DFT results

ferroelectric o-phase (Pca21) Hf0.5Zr0.5O2 (001) layer between two grounded Mo (110) contacts, 8 cation planes thick, ordered alloy, bcc Mo strained to fit the film, abrupt single-domain model, polarization counted from cubic fluorite, polarized from bottom to top, with one O vacancy between cation planes 7 and 8 from the bottom, on a site that is threefold in the bulk, one per 79 Å², neutral cell
functional: RPBE on r²SCAN+rVV10 geometries
remark: not checked against measurements
vacancy formation energy (relative to O2 at 0 K, uncorrected): 5.41 eV

wurtzite Al0.67Sc0.33N(0001) capacitor with short-circuited Mo(110) electrodes, 8 cation planes thick, ordered alloy with zigzag chains of the rarer cation, bcc Mo strained to fit the film, abrupt single-domain model, polarized from bottom to top, with one N vacancy in the layer of cation plane 7 from the bottom, one per 83 Å², neutral cell
functional: PBEsol on r²SCAN+rVV10 geometries
remark: not checked against measurements; includes a slide or shear of the stack
vacancy formation energy (relative to N2 at 0 K, uncorrected): 3.94 eV